SnPbS3 [P4/mbm] was studied in AM05, where its calculated band gap equals 0.0 eV. Experimentally, SnPbS3 (orthorhombic, Pnma) has a band gap of 1.05 eV.

AlGaAs2 [P3m1] (on the lattice of GaAlP2) was studied in PBEsol, where its calculated band gap equals 1.1 eV.

InSeI [P3m1] (on the lattice of InSeBr) was studied in HSE06+D3, where its calculated band gap equals 2.1 eV.

Within rSCAN, W3NbAl2N2 [P3m1] is found to have a calculated band gap of 0.0 eV.

Zr5W2 [R-3m] was studied in HISS, where its calculated band gap equals 0.0 eV.

Within r²SCAN, Mg4Na2KCsP4 [I4mm] is found to have a calculated band gap of 1.7 eV.

InAl3PAs3 [Pmm2] was studied in HSE06, where its calculated band gap equals 1.9 eV.

Within HSE06, Zr2N2O [I4/mmm] is found to have a calculated band gap of 2.7 eV.

Within HSE06, In2Sc2Al3N7 [I4/mmm] (-0.75% biaxial strain in the (001) plane) is found to have a calculated band gap of 1.6 eV.

Within HSE06, InAgMgSe2S [P1] (P1 order with 56% unlike pairs) is found to have a calculated band gap of 1.5 eV.

Within r²SCAN, InNi6Sb [P4/mmm] is found to have a calculated band gap of 0.0 eV.

Within PBEsol+D3(BJ), C17H15NS4 [P1] is found to have a calculated band gap of 0.8 eV.